{"compound": "low-density amorphous InGaZnO4 (5.24 g/cm³)", "system": "Zn atom (bonded to 4 O; 2.78 Å from the defect) at an O vacancy (charge +2; the missing O was bonded to 1 Ga and 3 Zn; nearest metals Zn at 1.8 Å, Ga at 2.0 Å, Zn at 2.8 Å, Zn at 2.8 Å and In at 3.5 Å)", "method": "r²SCAN", "remark": "not checked against measurements; a learned potential made the glass; includes a lasting rearrangement of the glass; without the cell's charged background, about 0.2 eV higher per unit of positive charge; with the core hole its sign may differ", "initial-state Zn 1s core-level binding energy shift relative to the Zn average in the defect-free film [eV]": 0.37, "Zn 1s binding energy shift without final-state effects, relative to the same atom in the absence of the defect [eV]": 0.22}